DFT results

crystal  system  theory  remark  mean absolute ⁷¹Ga NQCC (C_Q) across 10 sites where that atom is Ga [MHz]  minimum absolute ⁷¹Ga quadrupolar coupling constant C_Q among 10 sites where that atom is Ga [MHz]  largest absolute ⁷¹Ga NQCC (C_Q) across 10 sites where that atom is Ga [MHz]  1σ width of the distribution of ⁷¹Ga quadrupolar coupling magnitudes C_Q over 10 sites where that atom is gallium [MHz]
low-density non-crystalline InGaZnO4 (mass density 5.53 g/cm³)  metal atom (of those within 4 Å) whose 1s level changes most at interstitial H (charge +1)  HSE06 on r2SCAN geometries  such values missed their lab check; a learned potential made the glass; some sites include a lasting rearrangement of the glass  20.1  9.2  30.0  5.3